Compound & Space group & System & Functional & Remark & Result \\
\hline
diamond-cubic Ge & - & vacancy-antimony pair (V_Ge–Sb_Ge), at the measured lattice, charge -1, spin 1, about C3v symmetry, nucleus: Sb with 3 Ge at 2.66 Å, part of the defect, 3.36 Å from the atom with the most spin & HSE & the ground state is unsure; probably depends on the cell's size; the isotropic part lacks core polarization & smallest-magnitude principal value of the ¹²¹Sb hyperfine tensor -27.4 MHz; ¹²¹Sb HFC tensor principal value (intermediate in magnitude) -32.8 MHz; ¹²¹Sb A-tensor eigenvalue with the largest absolute value -32.8 MHz \\
one adsorbed Rh atom on an Ag(111) substrate & - & - & transition-state theory on r2SCAN+rVV10 & this method missed its lab check on barriers; only a scale, as the barrier is under 3 kT & hop frequency per pathway in the easiest direction at 25 °C 3.7e+11 s⁻¹; hop frequency per pathway in the easiest direction at 100 °C 5.1e+11 s⁻¹; hop frequency per pathway in the easiest direction at 250 °C 7.4e+11 s⁻¹; hop frequency per pathway in the easiest direction at 400 °C 9.1e+11 s⁻¹ \\
MgZn3Se4 & P-43m & Gd on Zn's site, an ordered alloy & r2SCAN with HSE06 band edges & this method missed its lab check & highest stable defect charge state 1 e; lowest charge state that is stable 0.00 e \\
bare Rh(111) surface & - & C atom (in C2H6N; bonded to 3 H and N; one of 2 alike) of the adsorbed product of the step SiMe3(NMe2) → SiMe3* + NMe2*, at a coverage of 1.01/nm² & r2SCAN ΔSCF on r2SCAN+rVV10 geometries & its lab check passed, but had no case like this; the product may have lower forms & C 1s binding energy (referenced to the Fermi level, calibrated to one measured line) 285.04 eV \\
wurtzite GaN & P63mc & Be on Ga's site next to interstitial F, charge 0, C1 symmetry, atom: the defect's F, with 1 N and 1 Be as neighbours & r²SCAN & - & largest eigenvalue of the on-site force-constant matrix (all other atoms held fixed) 23.9 eV/Å²; intermediate principal value of the onsite force-constant tensor Φ_ii (all other atoms clamped) 6.25 eV/Å²; on-site force constant along the softest direction (all other atoms fixed) 2.63 eV/Å² \\
amorphous GeSe & - & reaction Ge-Se + H2O → Ge-OH + H-Se of one molecule with one Ge-Se bond, at one 2.47 Å bond picked as typical, with the attacked Ge bonded to 2 Se and 2 Ge, and the leaving Se to 3 Ge at angles of 111° and 116° to the bond & PBE0-D3(BJ) on r2SCAN+rVV10 geometries & the same calculation in r2SCAN+rVV10 missed its lab check on reaction energies; a learned potential made the glass & Δ_rE relative to the infinitely separated molecule and glass, negative if exoergic 1.12 eV \\
an extra Ti atom in amorphous HfSiO4 & - & charge +3, mean over cells & PBEsol on r2SCAN geometries & not checked against measurements; a learned potential made the glass & barrier for 10 Å migration out of its deepest site 2.35 eV \\
CH3CH2O/Ru(0001) precovered with cod at a density of 1.3 nm⁻² & - & 1.59 nm² cell, cod: 1,5-cyclooctadiene & rev-vdW-DF2 & - & Bader charge on the adsorbate (net) -0.51 e; adsorbate-induced work function change -0.25 eV; upper end of the adsorbate's harmonic vibrational spectrum 3001 cm⁻¹ \\
a-Al2O3 with F (reconstructed) & - & recoil ejection of O from the surface, 1.11 nm² slab at 0 K, O launched at 12.66 eV along the outward normal from 1.41 Å below the top atom, 3 bonds to substrate Al, single run & r2SCAN molecular dynamics & a learned potential made the glass & O rise (t = 58.94 fs) 3.57 Å \\
beta-Si3N4 & P63/m & substitutional rhenium impurity at the silicon site, charge 0, spin 1/2, about Cs symmetry, nucleus: Re with 5 N at 1.89 to 2.58 Å, part of the defect and with the most spin & DD-PBE0 on HSE06 geometries & - & N↑ − N↓ in the atom's Voronoi cell 0.709 electrons \\
reaction SiH3CH3* → CH3* + SiH3* on Si-terminated MnP-type RhSi(011) (axes b < a < c) precovered with 8.8 Cl per nm² & - & 1.58 nm² surface supercell & RPBE//rev-vdW-DF2 & the saddle has no imaginary mode on a rigid slab & reverse activation barrier from the separately adsorbed products 1.11 eV; transition-state level on the energy profile, with the gas-phase reactant as zero 2.20 eV \\
VN & P-6m2 & calcium diffusion by exchange with a vacancy, V-site substitutional–vacancy pair, vacancy also on the V site & r²SCAN & this method missed its lab check; a structure wasn't relaxed in its final electronic state & Q at fixed vacancy concentration 1.71 eV \\
hydroxylated (001) face of monoclinic-phase HfO2 bearing 7.6 bridging OH groups per square nanometer & - & C atom (in C3H8HfN; bonded to 2 H, N and C) of the adsorbed product of the step O-H* + (O)2Hf(NEtMe)2* → (O)3Hf(NEtMe)* + HNEtMe (earlier: Hf(NEtMe)4 binds at O-H and loses NEtMe as HNEtMe, then the grafted group loses NEtMe as HNEtMe to another O-H), at a coverage of 0.95/nm² & r2SCAN on r2SCAN+rVV10 geometries & the product may have lower forms & ground-state Bader charge of C 0.44 e; final-state Bader charge of C, including the core-hole charge -0.69 e; Bader electrons gained by the adsorbate upon core-hole creation (overestimates the charge transfer) 0.16 \\
B at the Σ11 (332)[1-10] symmetric tilt grain boundary in bcc W & - & one solute atom per 0.94 nm² & r²SCAN & this method missed its lab check & minimum segregation energy over all sites, relative to an interstitial site in bulk W (negative if bound) -2.97 eV \\
Cl_i in a-In-Zn-O (In:Zn = 5:1) & - & mean across sites & HSE06 (relaxed in HSE06) + transition-state theory with r2SCAN prefactors & a learned potential made the glass; not checked against measurements; a lower hop is often missed; one hop doesn't show how mobile it is & lg of the lowest-barrier Cl migration-hop rate in s⁻¹, charge -1, at 100 °C -4.6; lg of the lowest-barrier Cl migration-hop rate in s⁻¹, charge -1, at 250 °C 0.4; lg of the lowest-barrier Cl migration-hop rate in s⁻¹, charge -1, at 400 °C 3.1 \\
amorphous InZnO_x (In/Zn = 2/1) & - & O atom (bonded to 1 In and 2 Zn; 3.16 Å from the defect) at an O vacancy holding one H (charge +1; as H on metal; the missing O was bonded to 3 In and 1 Zn; nearest metals In at 2.0 Å, Zn at 2.2 Å, In at 2.2 Å, In at 2.7 Å and Zn at 3.3 Å) & r²SCAN & not checked against measurements; a learned potential made the glass; without the cell's charged background, about 0.2 eV higher per unit of positive charge; with the core hole its sign may differ & initial-state chemical shift of the O 1s binding energy from its mean in the defect-free film -0.16 eV; O 1s binding energy shift in the initial-state approximation, relative to the same atom without the defect 0.09 eV \\
HfSiO4 & I41/amd & vacancy-nitrogen pair (V_O–N_O), in the lowest-energy configuration along its migration path & HSE & a rival form or path lies close; not checked against measurements & defect relaxation volume in charge state -1 at E_F = E_VBM -0.5 Å³; Ω_rel for q = -1 with E_F at the conduction-band minimum -4.5 Å³ \\
Si0.75Ge0.25(001) channel strained to Si with HfO2/SiO2 as gate dielectric & - & Si vacancy with added 3 H (charge +1; 2.9 Å into the Si0.75Ge0.25 from the Si0.75Ge0.25/SiO2 interface at the channel's upper face; nearest its centre are H at 1.0 Å, H at 1.2 Å and H at 1.2 Å) in a stack & PBEsol on HSE06 geometries & atoms' shifts narrowly missed their lab check; one small model of the interface; the alloy is an ordered stand-in & initial-state contribution to the defect-induced Si 2p binding-energy shift of an atom 4.3 Å from the defect's center 0.05 eV; initial-state contribution to the defect-induced Ge 2p binding-energy shift of an atom 4.6 Å from the defect's center 0.17 eV; initial-state contribution to the defect-induced O 1s binding-energy shift of an atom 4.6 Å from the defect's center 0.07 eV; initial-state contribution to the defect-induced Si 2p binding-energy shift of an atom 4.8 Å from the defect's center 0.20 eV \\
interstitial O atom in the vicinity of the a-SiO2/a-InGaZnO4 interface & - & d = 4.7 Å from interface 1 (a-InGaZnO4 side), Ga_1In_1O_1 neighbour shell at q = +2, Ga_2In_2 at q = -2 & TASK & one site in one model; one charge is only metastable; the glass itself may hold the carrier; its depth differs with its charge; the same calculation in HSE06 missed its lab check & +2/+1 CTL referenced to the VBM of amorphous InGaZnO4 -0.06 eV \\
inward diffusion of H at the stepped Ir(211) surface & - & the most weakly bound atom of an adsorbed layer of 15.1 H atoms/nm² (11 per cell), with the others left on the surface, from its most stable site on the surface to that up to 2.15 Å deep & RPBE on rescaled rev-vdW-DF2 geometries & not checked against measurements; a lower route may have been missed & effective barrier for the overall process, ZPE not included 1.25 eV \\
an O vacancy near the interface of amorphous HfO2 on monolayer WS2 & - & 6.1 Å into the amorphous HfO2 from interface 1, total charge 0, reaction: the O vacancy + H2 → 2 H on its cations & HSE06+D3(BJ) & one path at one site in one model; the H2 is bound to the site; not checked against measurements & energy of the reaction-path starting point relative to the neutral site and H2 at infinite separation 0.08 eV; transition-state energy, E_TS, with the bare neutral site and H2 in the gas phase as the energy zero 0.19 eV; ΔE_FS vs. neutral site + H2(g) -1.48 eV \\
rock-salt MgO & - & substitutional silver impurity at the magnesium site, charge +2, spin 1/2, about D4h symmetry, nucleus: Ag with 6 O at 2.02 to 2.17 Å, part of the defect and with the most spin & DD-PBE0 on HSE06 geometries & transition-metal guests' couplings missed their lab check; the orbital term is left out, and may be large & silver-107 anisotropic hyperfine interaction parameter b (with A∥ = a + 2b) -23.3 MHz \\
clean anatase TiO2(101) surface & - & ordered monolayer of the sulfonic acid C10H5F17O3S (R-SO3H → RSO3* + H*, R = 1H,1H,2H,2H-perfluorodecyl, H* on a surface anion), 3.45 molecules/nm², 2 per cell & rev-vdW-DF2 & not checked against measurements & reaction energy per molecule relative to the uncoated surface and gas-phase molecules (negative = favorable) -2.40 eV; area-normalized reaction energy with respect to the uncoated substrate and the vapor (negative values favorable) -8.3 eV/nm² \\
Hf(NH3)Br(a) → Hf(NH2)Br(a) + H(a) on HfN(100)-Hf/N & - & - & rev-vdW-DF2 & the barrier may be too low, as DFT didn't follow the whole path & stretched N-H bond length in the TS geometry (bond breaking) 1.28 Å; magnitude of the imaginary vibrational wavenumber at the saddle point, slab kept rigid 1178 cm⁻¹; q_Bader(ads) at the TS -0.13 e; ZPE correction to the forward barrier -0.18 eV \\